TcSe₃O₄ (Pm) by r²SCAN+rVV10 shifted to the HSE06 gap -> RI at 589 nm (along b) 1.89, RI (589 nm, ⊥ bc plane) 2.63, n (E ∥ c, λ = 589 nm) 2.80
Na₂PmYF₈ (I4̄m2) by r²SCAN shifted to the HSE06 gap -> ordinary refractive index at 589 nm 1.47, n (E ∥ c, λ = 589 nm) 1.48